Computed values

SnSi3CGe3 (P3m1, trigonal), neutral Ge antisite on the Sn site (Ge(Sn)), 32-atom cell
functional: GGA-PBE
density of states within about 0.4 eV of the Fermi level: 0.076 states/eV per atom

Ga2Al2N3As (Cm), (010) surface, 8.4 Å film
functional: GGA-PBEsol
ionization potential: 4.89 eV

FePtNi (Imm2), (100) surface, 6.7 Å film
functional: GGA-PBE
mean distance to the nearest neighbour: 2.500 Å
distance between the film's outermost nuclei: 5.277 Å
shortest distance between two atoms: 2.437 Å

Hg2ZnTe3 (Imm2, orthorhombic), (010)-oriented surface, 20.0 Å film
functional: GGA-PBEsol
remark: doubtful: it includes the strain energy of another functional's geometry
surface energy: 0.28 J/m²